When triclinic Cu2HK3O14P4 (space group P-1) is calculated with HSE, the computed band gap is 4.41 eV.
When monoclinic Au6Hf2Pt (space group C2/m) is calculated with r²SCAN, the V/N is 17.9 Å³/atom.
When Au5Si (space group P1) is calculated with r²SCAN, the C11 is 158 GPa, the C12 is 91.6 GPa, the C13 is 83.5 GPa, the C22 is 117 GPa, the C23 is 85.8 GPa and the C33 is 182 GPa.
When monoclinic CrF6InSc (space group C2) is calculated with r²SCAN + SOC, the magnetic anisotropy constant K is 0.41 MJ/m³, the magnetocrystalline anisotropy (MCA) is 0.41 meV per magnetic atom, the μ₀H_K is 3.5 T, the dimensionless magnetic hardness (κ) is 2.46, the theoretical maximum energy product is 17 kJ/m³ and the spin contribution to the magnetization is 0.29 T.
We ran r²SCAN+rVV10 on triclinic C7H6BFO2 (space group P-1) and found that its average Bader volume of C is 10.2 Å3, its average Bader volume of H is 5.4 Å3, its average Bader volume of B is 2.1 Å3, its average Bader volume of O is 16.1 Å3 and its average Bader volume of F is 16.5 Å3.
When rhombohedral CPdV2 (space group R-3m) is calculated with r²SCAN, the real part of the dielectric function at 633 nm is -6.7 and the Im(ε) at 633 nm is 24.
We ran r²SCAN shifted to the HSE06 gap on trigonal O9Ta2Zn4 (space group P-3c1) and found that its long-wavelength limit of the optical refractive index n_∞ is 2.05, its optical dielectric constant is 4.19, its 589 nm refractive index is 2.09, its double refraction at long wavelengths is 0.089, its birefringence (λ = 589 nm) is 0.097 and its Abbe's number is 38.
When Hf3SnCN (space group P-3m1) is calculated with r²SCAN, the formation energy from the elements is -1.14 eV atom⁻¹.